Simulation summary

Crystal	System	Theory	Remark	Shortest bond length Mo-F [Å]	Longest bond length Mo-F [Å]	Bond length Mo-O (to the surface) [Å]	Height above the adsorbate-free surface's top heavy atom [Å]
clean (001)-oriented monoclinic HfO₂ surface	Mo atom (in F4Mo; bonded to 4 F, and to 2 O of the surface) of reacted MoF6 (split into F4Mo (on Hf and O) and 2 × F (on Hf)), coverage 0.95 per nm²	r²SCAN+rVV10	the surface is metastable, as it has a lower form; other products may be lower	1.80	2.17	1.77	1.2